Compound	experiment	Theory	Remark	Result
WO3(001)/SrCN2(01-12)	-	r²SCAN+rVV10 with HSE06 band edges	-	barrier height for holes going from WO3 to SrCN2 -1.80 eV; barrier height for electrons going from SrCN2 to WO3 -4.55 eV
Cu2SnS3(010)/rhombohedral LaAlO3(10-14)	-	r²SCAN+rVV10 with HSE06 band edges	-	barrier height for holes going from Cu2SnS3 to LaAlO3 2.96 eV; barrier height for electrons going from LaAlO3 to Cu2SnS3 -1.68 eV
P63mc GaN(10-10) on 6H SiC(0001)A, fit 2	-	r²SCAN+rVV10 with dielectric-dependent hybrid r²SCAN band edges	this method missed its lab check	barrier height for holes going from GaN to SiC -0.94 eV; barrier height for electrons going from SiC to GaN -0.52 eV
Pmn21 Cu2ZnSiS4(010) on P-3m1 SrZn2As2(0001)	-	r²SCAN+rVV10 with HSE06 band edges	-	barrier height for holes going from Cu2ZnSiS4 to SrZn2As2 -1.01 eV; barrier height for electrons going from SrZn2As2 to Cu2ZnSiS4 0.60 eV
SiC(100) [F-43m]/Cu2ZnGeTe4(001)	-	r²SCAN+rVV10 with HSE06 band edges	-	barrier height for holes going from SiC to Cu2ZnGeTe4 -1.15 eV; barrier height for electrons going from Cu2ZnGeTe4 to SiC 0.68 eV
TaRuSb(110)/GeS(100)	-	r²SCAN+rVV10 with HSE06 band edges	-	barrier height for holes going from TaRuSb to GeS 0.55 eV; barrier height for electrons going from GeS to TaRuSb 0.11 eV
Ge2Sb2Te5(0001)/Na3As(0001)	-	r²SCAN+rVV10 with HSE06 band edges	-	barrier height for holes going from Ge2Sb2Te5 to Na3As -0.10 eV; barrier height for electrons going from Na3As to Ge2Sb2Te5 -0.49 eV
ZnSnSb2(110)/AgI(110)	-	HSE06	not checked against measurements	barrier height for holes going from ZnSnSb2 to AgI 1.15 eV; barrier height for electrons going from AgI to ZnSnSb2 -0.76 eV
Ba2MgWO6(100)/monoclinic Al2O3(100)	-	r²SCAN+rVV10 with HSE06 band edges	-	barrier height for holes going from Ba2MgWO6 to Al2O3 -0.29 eV; barrier height for electrons going from Al2O3 to Ba2MgWO6 -2.64 eV
InGaP2(112) [zincblende (110)]/BeTe(110)	-	r²SCAN+rVV10 with HSE06 band edges	not checked against measurements	barrier height for holes going from InGaP2 to BeTe -0.12 eV; barrier height for electrons going from BeTe to InGaP2 -0.72 eV
LiBr(100)/CoAsS(010)	-	r²SCAN+rVV10 with HSE06 band edges	-	barrier height for holes going from LiBr to CoAsS -2.09 eV; barrier height for electrons going from CoAsS to LiBr 2.25 eV
CsBr(110)/InP(110)	-	r²SCAN+rVV10 with HSE06 band edges	-	barrier height for holes going from CsBr to InP -2.15 eV; barrier height for electrons going from InP to CsBr 2.03 eV
cubic CdS(110)/Ge(110), fit 3	the interface of Ge with CdS: valence band offset = 1.75 eV (Ge's edge is the higher, amorphous Ge on cleaved CdS, photoemission), conduction band offset = 0 eV (in size, amorphous Ge on cleaved CdS, photoemission)	r²SCAN+rVV10	this method missed its lab check	barrier height for holes going from CdS to Ge -1.90 eV; barrier height for electrons going from Ge to CdS -0.75 eV
trigonal GeO2(10-11)/HfGeO4(001)	-	r²SCAN+rVV10 with HSE06 band edges	-	barrier height for holes going from GeO2 to HfGeO4 0.07 eV; barrier height for electrons going from HfGeO4 to GeO2 -0.74 eV
ZnF2(100)/cubic ZrO2(111)	-	r²SCAN+rVV10 with HSE06 band edges	-	barrier height for holes going from ZnF2 to ZrO2 -1.73 eV; barrier height for electrons going from ZrO2 to ZnF2 -0.57 eV
InGaSb2(100) [zincblende (110)]/c-BN(110)	-	r²SCAN+rVV10 with HSE06 band edges	-	barrier height for holes going from InGaSb2 to BN 2.62 eV; barrier height for electrons going from BN to InGaSb2 -3.06 eV
ZnSnAs2(100)/AlInAs2(001) [zincblende (100)], fit 3	-	r²SCAN+rVV10	not checked against measurements	barrier height for holes going from ZnSnAs2 to AlInAs2 0.37 eV; barrier height for electrons going from AlInAs2 to ZnSnAs2 -0.48 eV
BP(111)B/cubic GaN(111)A, fit 3	-	HSE06	not checked against measurements	barrier height for holes going from BP to GaN 1.86 eV; barrier height for electrons going from GaN to BP 0.79 eV
KPrS2(0001)/LuVO4(100)	-	r²SCAN+rVV10 with HSE06 band edges	4f levels left out	barrier height for holes going from KPrS2 to LuVO4 3.58 eV; barrier height for electrons going from LuVO4 to KPrS2 2.23 eV
CdSiAs2(101)/TiPtSn(100)	-	r²SCAN+rVV10 with HSE06 band edges	-	barrier height for holes going from CdSiAs2 to TiPtSn -0.13 eV; barrier height for electrons going from TiPtSn to CdSiAs2 0.12 eV
WSe2(0001)/CuInO2(11-20)	-	r²SCAN+rVV10 with HSE06 band edges	-	barrier height for holes going from WSe2 to CuInO2 -0.04 eV; barrier height for electrons going from CuInO2 to WSe2 -0.31 eV
AlAs(111)A/InP(111)B, fit 3	-	r²SCAN+rVV10 with HSE06 band edges	not checked against measurements	barrier height for holes going from AlAs to InP -0.20 eV; barrier height for electrons going from InP to AlAs 0.40 eV
Pnma Sr3GeO(100) on F-43m CdS(110)	-	r²SCAN+rVV10 with HSE06 band edges	-	barrier height for holes going from Sr3GeO to CdS 1.97 eV; barrier height for electrons going from CdS to Sr3GeO 0.51 eV
AuBr(001)/SrMg2As2(10-11)	-	r²SCAN+rVV10 with HSE06 band edges	-	barrier height for holes going from AuBr to SrMg2As2 -1.64 eV; barrier height for electrons going from SrMg2As2 to AuBr -0.99 eV